DFT results

We ran r²SCANh on TiMoN2 (space group P-6m2) (spin polarization neglected) and found that its mass per unit volume is 7.41 g/cm^3.
When ordered In0.75Al0.25Sb (space group P-43m) is calculated with r²SCAN+rVV10 with the gap of HSE06, with independent particles, the imaginary part of the film's refractive index at 365 nm is 1.70 and the film n at 365 nm is 4.01.
We ran r²SCAN+U on In3CrO6 (space group Ia-3) and found that its magnetic moment per atom is 0.00 Bohr magnetons per atom.
We ran r²SCAN on the (11-1) surface of Ca5Ge2N6 (space group C2/c) and found that its surface energy σ is 1.06 J m-2.
When double perovskite Sr2YTaO6 is calculated with HSE, the formation energy is -3.29 eV/atom.
When CaHf4N6 (space group Cmcm) is calculated with HSE, the magnetic moment per atom is 0.00 Bohr magnetons per atom.
We ran r²SCAN, harmonic on pyrochlore Ho2Ti2O7 and found that its lowest zone-centre optical mode frequency calculated with r2SCAN (negative if imaginary) is 19 cm⁻¹, its r2SCAN maximum zone-center phonon frequency without the nonanalytic correction is 792 cm⁻¹, its minimum r2SCAN phonon frequency at cell-doubling zone-boundary points (negative if imaginary) is 25 cm⁻¹, its phonon ω_min (r2SCAN, negative if imaginary, else 0) is 0 cm⁻¹, its maximum phonon frequency (r2SCAN) is 820 cm⁻¹ and its average phonon frequency (r2SCAN) is 341 cm⁻¹.
We ran Boltzmann equation in r²SCAN on FeSi-type RuSi and found that its proportion of κL due to wave-like phonon tunnelling at room temperature (Boltzmann equation, r2SCAN) is 1.05 %, its anisotropy factor κ_lat(max)/κ_lat(min) at room temperature from the BTE with the r2SCAN meta-GGA is 1.00, its lattice thermal conductivity along the least conductive direction at room temperature (BTE, r2SCAN) is 16.02 W/m-K, its ⟨Γ/ω⟩ (phonon BTE, r2SCAN, 300 K) is 0.65 % and its Tr(κL)/3 (r2SCAN, T = 300 K) is 16.02 W/m-K.